First-principles data

According to PBEsol, V_Al–V_W complex in Al-W compound Al5W (space group P6322, hexagonal) (remark: the same calculation in r2SCAN missed its lab check on diffusion in compounds; a lower path may exist) has an E_m in the basal plane of 3.65 eV, a Q⊥c (formation plus migration), stoichiometric crystal at 300 °C of 6.86 eV and a basal-plane migration barrier relative to the lowest metastable state on the path of 3.33 eV. At the transition-state theory on rev-vdW-DF2//r2SCAN+rVV10 level, aniline adsorbed on β-Si3N4(0001) surface terminated with 6.0 Si-H and 6.0 NH groups per nm² (10 Pa gas pressure, 1.50 nm² cell) (remark: not checked against measurements) shows a log10(equilibrium coverage) of the molecularly adsorbed species at 250 °C, as a fraction of sites and with reactions neglected of -7.9. According to r2SCAN+rVV10//rev-vdW-DF2, splitting of Ni(PF3)2* into Ni(PF3)* + PF3* on the mixed aluminum/nickel-terminated NiAl(110) surface (remark: the same calculation in rev-vdW-DF2 missed its lab check) has a barrier height from the adsorbed reactant to the transition state of 0.54 eV. At the PBEsol on HSE06 geometries level, interstitial F next to interstitial O in diamond cubic Si (space group Fd-3m) (charge 0, spin 1/2, about Cs symmetry, nucleus: F with 1 Si at 1.63 Å, part of the defect, 2.4 Å from the atom with the most spin) (remark: this charge is never the stable one; in a test radical the isotropic part was over 25% off the all-electron value) shows a ¹⁹F isotropic hyperfine interaction A_iso of 163 MHz and a ¹⁹F dipolar hyperfine coupling T (A∥ = A_iso + 2T) of 26.5 MHz. According to rev-vdW-DF2 with HSE06 band edges, As_{Zr} in ordered Hf0.5Zr0.5O2 (space group Cmmm, orthorhombic) (atoms exchanged with reservoirs of the pure elements) (remark: not checked against measurements) has a ΔH_f (E_F = E_VBM + E_g/2) of 7.46 eV and a most stable charge state with the Fermi level at midgap of -1 e. At the r²SCAN level, GaN (gallium nitride) (space group P63mc, hexagonal) (hexagonal wurtzite, shear plane (11-20), shear direction [0001], cell otherwise free to deform) shows a min. phonon freq. (21% shear strain, small-supercell q-points, excl. Γ acoustic modes, imaginary if < 0) of 2.70 THz and a min. phonon freq. (31.5% shear strain, small-supercell q-points, excl. Γ acoustic modes, imaginary if < 0) of 1.63 THz. According to HSE06 ΔSCF on r2SCAN geometries, Ge on Si's site next to interstitial F in α-quartz SiO2 (space group P3221) (charge -1, atom: F with 1 Ge at 1.84 Å, part of the defect) (remark: such values missed their lab check, which had only other elements) has a F 1s BE shift referenced to the fluorine-on-oxygen defect with charge +1 of -7.54 eV. At the rev-vdW-DF2 level, the surface step Ru(CH2C(CH)CH2)(C6H6)* → Ru(C6H6)* + CH2C(CH)CH2* on the Ru(0001) surface (remark: this method missed its lab check) shows a barrier height from the adsorbed reactant to the transition state of 0.33 eV. According to r2SCAN on HSE06 geometries, B_{Si}-B_{Si} in 4H-silicon carbide (space group P63mc, hexagonal) (4H polytype, charge -1, spin 1/2, on the hexagonal site of Si and the hexagonal site of Si, about C1 symmetry, nucleus: C with 1 B at 1.79 Å and 3 Si at 1.88 to 1.89 Å, 2.72 Å from the atom with the most spin) (remark: in a test radical the isotropic part was over 25% off the all-electron value) has a ¹³C Fermi contact term a of 48.1 MHz and a ¹³C anisotropic hyperfine parameter b (A∥ = a + 2b) of 8.24 MHz. At the HSE06 + transition-state theory with r2SCAN prefactors level, an O vacancy binding two H atoms in amorphous In-Ga-Zn-O (In:Ga:Zn = 2:1:2) (avg. over sites) (remark: a learned potential made the glass; not checked against measurements; a larger cell would probably lower r2SCAN's barrier at some sites) shows a log10 hop frequency per second over the lowest barrier taking two H bonded to metals to H2, charge 0, 100 °C of -7.2, a log10 hop frequency per second over the lowest barrier taking two H bonded to metals to H2, charge 0, 250 °C of -1.3 and a log10 hop frequency per second over the lowest barrier taking two H bonded to metals to H2, charge 0, 400 °C of 2.0. At the optB88-vdW//rev-vdW-DF2 level, the reaction SiHBr2* → SiBr2* + H* on Si/Ti-terminated C54-TiSi2(131) (axes a < b < c) (remark: the same calculation in rev-vdW-DF2 missed its lab check; a reactant or product has no intact minimum) shows a barrier height from the adsorbed reactant to the transition state of 0.82 eV. According to r2SCAN with HSE06 band edges, interstitial Fe in ZnInGaO4 (space group R3m) (in the growth that favours it most, with chemical potentials relative to the elements of 0 eV for Fe) (remark: a lower state may be missing; the guest may have taken a host atom's site; an unsure finite-size correction; not checked against measurements) has a formation energy at the VBM for charge state +3 of -4.92 eV and a ΔH_f (E_F = E_VBM + E_g/2) of -0.38 eV. At the rev-vdW-DF2 level, the reaction Rh(acac)(cod)* + H* → Rh(cod)* + Hacac* on Rh(111) precovered with 10.2 H per nm² (1.57 nm² cell, Hacac: acetylacetone (enol), acac: acetylacetonate, cod: 1,5-cyclooctadiene) (remark: this method missed its lab check on clean surfaces' barriers; the barrier may be too low, as DFT didn't follow the whole path; DFT didn't follow the whole path) shows an energy barrier measured from the isolated adsorbed reactants of 1.26 eV. According to RPBE on rescaled r2SCAN geometries, a substrate-free layer, 1.05 nm thick, parallel to the (110) plane of RhAl (rhodium aluminide) (space group Pm-3m, cubic) (conduction along [1-10] at 300 K, 5 atomic planes thick) (remark: not checked against measurements) has a ballistic conductance per unit width of 5.27 G₀/nm, a ballistic conductance per unit cross-sectional area of 0.383 ×10¹⁵ S/m², a specific ballistic conductance (G/A) divided by its bulk value of 0.913 and a σ/σ_bulk (same constant τ) of 0.798. At the LDA level, the rutile phase of TiO2 ((110) film clamped to the lattice of RhO2, space group Cmm2, the ideal rutile cell's axes a ≤ b, single domain at 0 K and fixed strain) (remark: the same calculation in r2SCAN+rVV10 missed its lab check; the cell is polar, so this may be a frozen ferroelectric's response; undoped rutile TiO2 comes out much too soft) shows a minimum principal static relative permittivity of 101, a second-largest eigenvalue of the total (electronic + ionic) dielectric tensor of 147 and an ε_static (largest eigenvalue) of 211. At the r2SCAN+rVV10//rev-vdW-DF2 level, the MoH/Mo(321) adsorption system (remark: the same calculation in rev-vdW-DF2 missed its lab check) shows an E_f relative to Mo(s) and H2(g) of -0.24 eV.